{"formula": "Mg6Ga3Si2Ge", "sg": "#5", "case": "(001)-plane biaxial strain: -2.4%", "xc": "PBEsol", "lowest optical phonon frequency at Γ (imaginary shown as negative) [cm-1]": 75.15}
{"formula": "indium gallium aluminum phosphide (InGa4AlP6)", "sg": "#156", "xc": "HSE06", "lowest optical phonon frequency at Γ (imaginary shown as negative) [cm-1]": 46.61}
{"formula": "CaPbCdO2Br2", "sg": "Cm", "xc": "PBEsol", "lowest optical phonon frequency at Γ (imaginary shown as negative) [cm-1]": 48.82, "average high-frequency dielectric constant": 4.951, "isotropically averaged refractive index n(λ → ∞)": 2.225}
{"formula": "Al4PAs3", "sg": "#160", "case": "at 4 GPa", "xc": "PBEsol", "lowest optical phonon frequency at Γ (imaginary shown as negative) [cm-1]": 55.39, "directionally averaged lattice thermal conductivity κ_L at room temperature [W m-1 K-1]": 43.83, "in-plane (⊥ c) lattice thermal conductivity at room temperature [W m-1 K-1]": 47.28, "directionally averaged lattice thermal conductivity at room temperature without isotope scattering [W m-1 K-1]": 43.83}